Calculated properties

According to MACE-MPA-0 (machine-learned potential), TaV2Nb2Si10 (I4/mmm, #139) has a G_Hill of 108.7 GPa, an E_VRH of 275.8 GPa, a C11 of 255.1 GPa, a C12 of 166.3 GPa, a C13 of 123.5 GPa and a C33 of 490.3 GPa.
According to DFT-r2SCAN, Mo2CoPtAl8 (R3, #146) (ε_biax = -4.5% in the (10-10) plane) has a mean atomic volume of 13.9 Å^3/atom.
According to DFT-PBEsol, LaSr3Pd (I4mm, #107) has a lowest zone-center optical phonon frequency (negative if imaginary) of 56.95 1/cm.
At the DFT-PBEsol level, NiGaSe2 (Amm2) shows a DOS near E_F (about ±0.4 eV) of 0.552 states/eV per atom and an energy relative to the I-42d ordering of 11.89 meV per atom.
At the SOGGA level, TaRh (Cmmm, #65) shows a mean atomic volume of 15.4 Å^3/atom.
According to DFT-PBEsol, V4MoSi3C8 (P3m1) has an E_f of 0.14 eV per atom.
According to GW (G0W0@r²SCAN), LaAgOSe (P4/nmm, #129) has a theoretical minimum direct band gap of 2.328 eV.
At the DFT-PBEsol level, MgLuNi2P2 (P-3m1, #164) (with the lattice vectors of MgLaNi2P2) shows a mean nearest-neighbour distance of 2.467 Å and an average nearest-neighbor distance at the 14-coordinate Lu site of 2.995 Å.
At the DFT-PBEsol level, Ca2LaTaO6 (R-3, #148) shows a hole effective mass (harmonic mean over directions) of 2.768 m_e, a G_Hill of 63.47 GPa, an E_VRH of 164.4 GPa, a C11 of 248.2 GPa and a C12 of 115.0 GPa.
At the DFT (LDA) level, L1₂-ordered Pt3Ag (ε_[110] = +1%, uniaxial) shows an average Fermi velocity of 4.152 10⁵ m/s.
According to DD-r²SCANH, NaSc2SbO6 (R3, #146) (with the lattice vectors of NaSc2BiO6) has a theoretical minimum direct band gap of 5.966 eV.
According to BEEF-vdW, Pt3Ni5 (I-4m2, #119) has a DOS near E_F (about ±0.2 eV) of 1.502 states/eV per atom, a spin polarisation near the Fermi level of -72.07 % and a largest atomic spin magnetic moment of 0.800 μB.
According to HSEsol, Sn2CrTe2F2 (P-4m2, #115) (remark: not the ground state) has a largest atomic spin magnetic moment of 3.853 μB.
At the PET-OMAD-S (machine-learned potential) level, KBaMo6S6 (P-6) shows a bulk modulus B_0 of 47 GPa.
At the MACE-MPA-0 (machine-learned potential) level, NiCu7 (I4/mmm, #139) shows a G_Hill of 51.17 GPa, an E_VRH of 136.6 GPa, a C11 of 167.7 GPa, a C12 of 122.1 GPa, a C13 of 121.5 GPa and a C33 of 171.2 GPa.
At the rMS-RPBEl level, ordered InP0.25Sb0.75 (R3m, #160) shows a theoretical E_g of 0.00 eV.
At the OFR2 level, α-Sr2VO4 (ε_biax = -1.5% in the (100) plane) shows a DOS near E_F (about ±0.2 eV) of 0.328 states/eV per atom, a spin polarisation near the Fermi level of 85.35 % and a largest atomic spin magnetic moment of 0.836 μB.
At the PBEsol+DMFT level, W2CoAl3 (R-3m, #166) shows a largest local d moment surviving at long times in the paramagnet of 0.089 μB, a largest unscreened (instantaneous) d-shell local moment of 1.343 μB and a QP mass enhancement of 1.169.
According to MACE-MPA-0 (machine-learned potential), Bi2Ge2O7 (Fd-3m) has a mean atomic volume of 12.2 Å^3/atom.
At the DFT-PBEsol level, InAl5PSb5 (P3m1, #156) shows a lowest zone-center optical phonon frequency (negative if imaginary) of 26.00 1/cm.
At the PET-MAD-S 1.6 (machine-learned potential) level, NbAuGa (P-6m2) (on the lattice of ZrAuGa) shows a G_Hill of 46.45 GPa, an E_VRH of 121.6 GPa, a C11 of 203.2 GPa, a C12 of 131.2 GPa, a C13 of 71.41 GPa and a C33 of 103.2 GPa.
According to DFT-r2SCAN, Y2ScInN4 (Cmmm, #65) has a lowest zone-center optical phonon frequency (negative if imaginary) of 96.62 1/cm.
At the SevenNet-0+D3(BJ) (machine-learned potential) level, C10H8BrNO2S (P-1, #2) (remark: doubtful: it relaxed to a cell whose proportions differ from the given one's by over 8%) shows a lowest zone-center optical phonon frequency (negative if imaginary) of -31.91 1/cm.
According to MACE-MPA-0 (machine-learned potential), LiYbSi (P-6m2, #187) has a G_Hill of 24.69 GPa, an E_VRH of 59.36 GPa, a C11 of 75.41 GPa, a C12 of 26.60 GPa, a C13 of 7.37 GPa and a C33 of 68.49 GPa.